We ran PBE+D3(BJ) on a (100)-oriented surface of Si2CGe (space group P-4m2, #115) (film thickness 15.6 Å) and found that its DOS within ~0.2 eV of E_F is 0.111 states/eV per atom. When HfTiN (space group Cmmm, #65) is calculated with PBEsol, the DOS within ~0.2 eV of E_F is 0.461 states/eV per atom. We ran PBEsol on Fe2CoPd (space group P4/mmm, #123) and found that its DOS within ~0.2 eV of E_F is 0.727 states/eV per atom, its mean Fermi speed is 3.384 10⁵ m/s, its electron spin polarization in an energy window around E_F is -59.45 %, its maximum local spin moment is 2.796 Bohr magnetons, its modulus of rigidity (Hill average) is 80.33 GPa and its E_VRH is 211.7 GPa. When the (100) surface of CrNi3 (space group I4/mmm) (5.2 Å film) is calculated with revPBE (remark: not the ground state), the DOS within ~0.2 eV of E_F is 1.471 states/eV per atom, the electron spin polarization in an energy window around E_F is 32.78 % and the maximum local spin moment is 3.194 Bohr magnetons. When a (001)-oriented surface of CrB-type calcium monosilicide (space group Cmcm, #63) (film thickness 3.9 Å) is calculated with PW91, the DOS within ~0.2 eV of E_F is 1.245 states/eV per atom. When a (111)-oriented surface of Mg3Bi (space group Pm-3m, #221) (film thickness 10.5 Å) is calculated with PBEsol (remark: doubtful), the DOS within ~0.2 eV of E_F is 0.509 states/eV per atom. We ran PBE+D3(BJ) on CdSnS3 (space group R3m, #160) and found that its DOS within ~0.2 eV of E_F is 0.238 states/eV per atom. We ran PBEsol on the (11-20) surface of AgIn (space group P-6m2) (9.5 Å film) and found that its DOS within ~0.2 eV of E_F is 0.344 states/eV per atom. When the (110) surface of IrRhAl2 (space group P4/mmm) (8.4 Å film) is calculated with r2SCAN+rVV10, the DOS within ~0.2 eV of E_F is 0.407 states/eV per atom. When 1T-Nb2CS2 is calculated with LDA, the DOS within ~0.2 eV of E_F is 0.257 states/eV per atom. When a (110)-oriented surface of WCrN2 (space group I4mm, #107) (film thickness 7.8 Å) is calculated with LDA (remark: doubtful), the DOS within ~0.2 eV of E_F is 0.597 states/eV per atom. We ran PBEsol on NiAl6 (space group R-3m, #166) and found that its DOS within ~0.2 eV of E_F is 0.398 states/eV per atom. When a (001)-oriented surface of rock-salt niobium monocarbide (space group Fm-3m, #225) (film thickness 9.0 Å) is calculated with PBE, the DOS within ~0.2 eV of E_F is 0.408 states/eV per atom. We ran PBE on a (0001) thin film of lithium metal (ca. 10 Å thick, outermost lithium exchanged for gold) and found that its DOS within ~0.2 eV of E_F is 0.336 states/eV per atom. We ran PW91 on a (100) thin film of WMoSi4 (~8 Å slab cut parallel to {001} of the tetragonal parent structure, with Al occupying the outermost Si sites) and found that its DOS within ~0.2 eV of E_F is 0.746 states/eV per atom. We ran PBEsol on PrAu2Al2 (space group P4/nmm) (remark: doubtful) and found that its DOS within ~0.2 eV of E_F is 2.349 states/eV per atom. When a sheet of NbSSe (space group P63mc) (4 layers) is calculated with LDA, the DOS within ~0.2 eV of E_F is 0.871 states/eV per atom. When a (001)-oriented surface of E-phase TiNiSi (film thickness 3.5 Å) is calculated with PBEsol, the DOS within ~0.2 eV of E_F is 1.178 states/eV per atom. When a (10-10)-oriented surface of dhcp potassium metal (film thickness 12.2 Å) is calculated with PBEsol, the DOS within ~0.2 eV of E_F is 0.801 states/eV per atom. We ran PBEsol on a (010)-oriented surface of Ti2SiGe (space group P2_1/m, #11) (film thickness 7.3 Å) and found that its DOS within ~0.2 eV of E_F is 0.712 states/eV per atom. When a (001)-oriented surface of Ti2Ag (space group I4/mmm, #139) (film thickness 11.8 Å) is calculated with r2SCAN, the DOS within ~0.2 eV of E_F is 1.461 states/eV per atom. When a (100)-oriented surface of NiCu4 (space group C2/m, #12) (film thickness 3.6 Å) is calculated with PW91 (remark: doubtful), the DOS within ~0.2 eV of E_F is 0.653 states/eV per atom. We ran r2SCAN+rVV10 on LaPd2Sb2 (space group P4/nmm, #129) and found that its DOS within ~0.2 eV of E_F is 0.346 states/eV per atom. We ran PBE on a (010)-oriented surface of AuCuIn8 (space group C222, #21) (film thickness 11.9 Å) and found that its DOS within ~0.2 eV of E_F is 0.492 states/eV per atom. When sulphur (space group Cmmm, #65) is calculated with PBE+D3(BJ), the DOS within ~0.2 eV of E_F is 0.437 states/eV per atom and the mean Fermi speed is 14.95 10⁵ m/s. When a (10-10) film of TaN (about 8 Å thick) is calculated with PBEsol, the DOS within ~0.2 eV of E_F is 0.407 states/eV per atom. We ran PBEsol on a (11-20)-oriented surface of EuZn2PAs (space group P3m1, #156) (film thickness 8.2 Å) (remark: doubtful) and found that its DOS within ~0.2 eV of E_F is 0.264 states/eV per atom. When a (001)-oriented surface of AgAl5 (space group P2/m, #10) (film thickness 6.9 Å) is calculated with r2SCAN, the DOS within ~0.2 eV of E_F is 0.489 states/eV per atom. We ran LDA on a (110)-oriented surface of CoNiGeSi (space group Pmm2, #25) (film thickness 6.7 Å) and found that its DOS within ~0.2 eV of E_F is 0.645 states/eV per atom. We ran r2SCAN on a (110)-oriented surface of Li2PdAl (space group F-43m, #216) (film thickness 8.6 Å) (remark: doubtful) and found that its DOS within ~0.2 eV of E_F is 0.430 states/eV per atom. We ran PBE on NbW2Si6 (space group C2/m) and found that its DOS within ~0.2 eV of E_F is 0.276 states/eV per atom. When B1 hafnium mononitride is calculated with PBE, the DOS within ~0.2 eV of E_F is 0.312 states/eV per atom and the mean Fermi speed is 10.66 10⁵ m/s.